According to r2SCAN+rVV10, KAg2BiCl6 (No. 146) has a mean atoms-in-molecules (AIM) basin volume for K of 21.1 Å³, a mean atoms-in-molecules (AIM) basin volume for Ag of 19.9 Å³, a mean atoms-in-molecules (AIM) basin volume for Bi of 21.0 Å³ and a mean atoms-in-molecules (AIM) basin volume for Cl of 31.1 Å³.

According to r2SCAN, Eu2Co2O2SeS (No. 156) has a mean atoms-in-molecules (AIM) basin volume for Eu of 18.0 Å³, a mean atoms-in-molecules (AIM) basin volume for Co of 13.1 Å³, a mean atoms-in-molecules (AIM) basin volume for O of 14.7 Å³, a mean atoms-in-molecules (AIM) basin volume for Se of 27.5 Å³ and a mean atoms-in-molecules (AIM) basin volume for S of 24.5 Å³.

According to r2SCAN+rVV10, C2H5CdN3O5S (P-1) has a mean atoms-in-molecules (AIM) basin volume for Cd of 14.7 Å³, a mean atoms-in-molecules (AIM) basin volume for C of 8.8 Å³, a mean atoms-in-molecules (AIM) basin volume for O of 16.7 Å³, a mean atoms-in-molecules (AIM) basin volume for N of 13.2 Å³, a mean atoms-in-molecules (AIM) basin volume for H of 3.3 Å³ and a mean atoms-in-molecules (AIM) basin volume for S of 3.5 Å³.

At the r2SCAN level, AcMoO4Br (C2/m) shows a mean atoms-in-molecules (AIM) basin volume for Ac of 22.4 Å³, a mean atoms-in-molecules (AIM) basin volume for Mo of 11.2 Å³, a mean atoms-in-molecules (AIM) basin volume for O of 18.1 Å³ and a mean atoms-in-molecules (AIM) basin volume for Br of 40.1 Å³.

At the r2SCAN+U level, RbFe(HPO3)2 (P63mc) shows a mean atoms-in-molecules (AIM) basin volume for Rb of 25.6 Å³, a mean atoms-in-molecules (AIM) basin volume for Fe of 7.4 Å³, a mean atoms-in-molecules (AIM) basin volume for H of 8.9 Å³, a mean atoms-in-molecules (AIM) basin volume for P of 3.6 Å³ and a mean atoms-in-molecules (AIM) basin volume for O of 15.8 Å³.

At the r2SCAN+rVV10 level, GeTe (No. 63) shows a mean atoms-in-molecules (AIM) basin volume for Ge of 21.8 Å³ and a mean atoms-in-molecules (AIM) basin volume for Te of 33.5 Å³.

At the r2SCAN+rVV10 level, C10H8O5 (No. 2) shows a mean atoms-in-molecules (AIM) basin volume for C of 10.0 Å³, a mean atoms-in-molecules (AIM) basin volume for H of 3.8 Å³ and a mean atoms-in-molecules (AIM) basin volume for O of 16.9 Å³.

According to r2SCAN, Li8Hg2In (No. 166) has a mean atoms-in-molecules (AIM) basin volume for Li of 4.0 Å³, a mean atoms-in-molecules (AIM) basin volume for Hg of 51.4 Å³ and a mean atoms-in-molecules (AIM) basin volume for In of 60.3 Å³.

According to r2SCAN+rVV10, Sb2TeS5 (Cmcm) has a mean atoms-in-molecules (AIM) basin volume for Sb of 23.4 Å³, a mean atoms-in-molecules (AIM) basin volume for Te of 22.2 Å³ and a mean atoms-in-molecules (AIM) basin volume for S of 29.9 Å³.

According to r2SCAN, V3PtN (No. 47) has a mean atoms-in-molecules (AIM) basin volume for V of 10.0 Å³, a mean atoms-in-molecules (AIM) basin volume for Pt of 21.1 Å³ and a mean atoms-in-molecules (AIM) basin volume for N of 9.4 Å³.

According to r2SCAN+U, Na6MnO4 (No. 186) has a mean atoms-in-molecules (AIM) basin volume for Na of 9.0 Å³, a mean atoms-in-molecules (AIM) basin volume for Mn of 11.6 Å³ and a mean atoms-in-molecules (AIM) basin volume for O of 20.6 Å³.

At the r2SCAN+rVV10 level, C3H16N6O2S3 (No. 15) shows a mean atoms-in-molecules (AIM) basin volume for C of 6.4 Å³, a mean atoms-in-molecules (AIM) basin volume for H of 2.8 Å³, a mean atoms-in-molecules (AIM) basin volume for O of 18.3 Å³, a mean atoms-in-molecules (AIM) basin volume for N of 15.4 Å³ and a mean atoms-in-molecules (AIM) basin volume for S of 29.7 Å³.

At the r2SCAN level, SrNiZn3 (Pm-3m) shows a mean atoms-in-molecules (AIM) basin volume for Sr of 19.7 Å³, a mean atoms-in-molecules (AIM) basin volume for Ni of 16.3 Å³ and a mean atoms-in-molecules (AIM) basin volume for Zn of 21.0 Å³.

At the r2SCAN level, Mg5PdZn2 (No. 140) shows a mean atoms-in-molecules (AIM) basin volume for Mg of 7.6 Å³, a mean atoms-in-molecules (AIM) basin volume for Pd of 46.5 Å³ and a mean atoms-in-molecules (AIM) basin volume for Zn of 32.1 Å³.

According to r2SCAN, CaAu3Bi (Cmcm) has a mean atoms-in-molecules (AIM) basin volume for Ca of 14.0 Å³, a mean atoms-in-molecules (AIM) basin volume for Au of 26.1 Å³ and a mean atoms-in-molecules (AIM) basin volume for Bi of 24.7 Å³.

At the r2SCAN level, Ti2PdP2 (No. 194) shows a mean atoms-in-molecules (AIM) basin volume for Ti of 10.4 Å³, a mean atoms-in-molecules (AIM) basin volume for Pd of 16.4 Å³ and a mean atoms-in-molecules (AIM) basin volume for P of 19.9 Å³.

At the r2SCAN level, BaCaBiSbO6 (No. 16) shows a mean atoms-in-molecules (AIM) basin volume for Ba of 22.7 Å³, a mean atoms-in-molecules (AIM) basin volume for Ca of 12.9 Å³, a mean atoms-in-molecules (AIM) basin volume for Bi of 17.0 Å³, a mean atoms-in-molecules (AIM) basin volume for Sb of 9.1 Å³ and a mean atoms-in-molecules (AIM) basin volume for O of 14.5 Å³.

At the r2SCAN level, Sr2CrN3 (P-1) shows a mean atoms-in-molecules (AIM) basin volume for Sr of 17.3 Å³, a mean atoms-in-molecules (AIM) basin volume for Cr of 8.3 Å³ and a mean atoms-in-molecules (AIM) basin volume for N of 16.8 Å³.

According to r2SCAN, TiFeSn (No. 62) has a mean atoms-in-molecules (AIM) basin volume for Ti of 11.8 Å³, a mean atoms-in-molecules (AIM) basin volume for Fe of 15.2 Å³ and a mean atoms-in-molecules (AIM) basin volume for Sn of 23.2 Å³.

According to r2SCAN+rVV10, S (No. 19) has a mean atoms-in-molecules (AIM) basin volume for S of 24.5 Å³.

At the r2SCAN level, RuRh5 (P4/mmm) shows a mean atoms-in-molecules (AIM) basin volume for Ru of 13.3 Å³ and a mean atoms-in-molecules (AIM) basin volume for Rh of 13.8 Å³.

According to r2SCAN+rVV10, In2GaBi (No. 123) has a mean atoms-in-molecules (AIM) basin volume for In of 24.2 Å³, a mean atoms-in-molecules (AIM) basin volume for Ga of 21.3 Å³ and a mean atoms-in-molecules (AIM) basin volume for Bi of 31.4 Å³.

At the r2SCAN level, Mn (No. 63) shows a mean atoms-in-molecules (AIM) basin volume for Mn of 15.0 Å³.

At the r2SCAN level, CaHF (No. 216) shows a mean atoms-in-molecules (AIM) basin volume for Ca of 12.4 Å³, a mean atoms-in-molecules (AIM) basin volume for H of 12.3 Å³ and a mean atoms-in-molecules (AIM) basin volume for F of 15.2 Å³.